First-principles data

Compound  System  Method  Remark  C_Q (e²qQ/h) of ¹¹⁵In [MHz]
amorphous InGaZnO4  In atom (bonded to 5 O at 2.10 to 2.21 Å), defect-free, quenched sample 5  HSE06 on r²SCAN geometries  such values missed their lab check, which had only other elements; a learned potential made the glass  131